Computed values

GGA-PBEsol predicts that MgCd3Hg3Te7 (R3m) (+1% biaxial strain in the (0001) plane) has a calculated E_gap of 0.00 eV.

GLLB-SC gives In5AlN6 (Cm) a calculated E_gap of 0.88 eV.

revPBE gives Hf2Al3C4 (P63/mmc) a calculated E_gap of 0.00 eV.

GGA-PBEsol predicts that TaNbS5 (Cm) has a calculated E_gap of 0.56 eV.

GGA-PBEsol gives ordered Sc0.25In0.5Al0.25N (P3m1) (with the lattice vectors of ScIn2GaN4) a calculated E_gap of 0.90 eV.

r2SCAN+rVV10 gives cubic perovskite PbMoO3 (pressure: 2 GPa) a calculated E_gap of 0.00 eV.

In the lab, Bi2Te3 (phase not stated) shows a band gap of 0.13 eV (single crystal, 298 K, indirect, from absorption edge shape, optical transmission). PBEsol+D3(BJ) predicts that Bi2Te3 (bismuth telluride) (Pnma) has a calculated E_gap of 0.53 eV.

PBE0@PBE predicts that K4SrSe2F2 (P4/mmm) (+1.2% uniaxial strain parallel to [001]) has a calculated E_gap of 2.86 eV.

GGA-PBE predicts that Ta2NbCrN4 (P3m1) (+3.6% isotropic strain within the (0001) plane) (remark: doubtful) has a calculated E_gap of 0.00 eV.

rSCAN gives D022 VNi3 a calculated E_gap of 0.00 eV.

GGA-PBEsol gives an atomically thin sheet of BN (boron nitride) (uniaxial strain εxx = -2.4%, x ∥ shortest lattice vector) a calculated E_gap of 4.64 eV.

r²SCAN predicts that Cu2CrO4 (C2/c) has a calculated E_gap of 0.00 eV.

GGA-PBEsol predicts that YSc2Ga3N6 (C2) (+1.5% biaxial strain in (010), no Poisson relaxation) has a calculated E_gap of 1.42 eV.

TPSS predicts that ScGa3O6 (Cm) (+3% biaxial strain in the (001) plane) has a calculated E_gap of 2.67 eV.

HSE06@PBE gives Al2PSb (R3m) (+2.4% shear strain between [1-100] and [11-20]) a calculated E_gap of 0.85 eV.

GGA-PBE predicts that ZrPt2NiGe4 (Pm) has a calculated E_gap of 0.00 eV.

HSE06@PBE predicts that ordered Cd0.5Zn0.5WO4 (P2) (pressure: 5 GPa) has a calculated E_gap of 4.71 eV.

GGA-PBE gives Sr2HfPbO6 (Fm-3m) (with the lattice vectors of Sr2HfFeO6) a calculated E_gap of 4.44 eV.

PBE0@PBE predicts that BaCdBiF (P4/nmm) (+1% uniaxial strain parallel to [001]) has a calculated E_gap of 1.47 eV.

HSE06@PBE predicts that ordered BeSe0.25S0.75 (P-43m) has a calculated E_gap of 3.53 eV.

GGA-PBEsol predicts that MgS (magnesium sulfide) (P63mc) (pressure: 6 GPa) has a calculated E_gap of 3.75 eV.

r²SCAN predicts that Nb3CN2 (Pmmn) has a calculated E_gap of 0.00 eV.

HSEsol predicts that Ba2LaNbO6 (Fm-3m) has a calculated E_gap of 4.52 eV.

r²SCAN predicts that LaLuAl2O6 (I-42m) (+2.4% uniaxial strain parallel to [001]) has a calculated E_gap of 4.18 eV.

r²SCAN predicts that HfMoN2 (P4/mmm) has a calculated E_gap of 0.00 eV.

HSE06+D3(BJ) predicts that ordered MgSn0.25Ge0.25Si0.5N2 (P1) (-2% uniaxial strain parallel to [001]) has a calculated E_gap of 4.14 eV.

optB88-vdW gives CdSnSi2O6 (C2/c) (+2.4% isotropic strain within the (001) plane) a calculated E_gap of 2.80 eV.

GGA-PBEsol predicts that WTi3Si2Ge2 (Pm) (-2.4% isotropic strain within the (001) plane) has a calculated E_gap of 0.00 eV.

HSE predicts that Cd3STe2 (I-4m2) (+2% biaxial strain in the (100) plane, other dimensions held) has a calculated E_gap of 1.19 eV.

HSE predicts that PbZn3Se2Te2 (Pm) has a calculated E_gap of 1.22 eV.

r²SCAN predicts that Mg2CdSn5Se8 (Pm) has a calculated E_gap of 0.91 eV.

When unstrained GaAs (sphalerite, F-43m) is measured, the band gap is 1.43 eV (at Γ). WC predicts that zinc-blende GaAs (F-43m) (on the lattice of AlAs) has a calculated E_gap of 0.34 eV.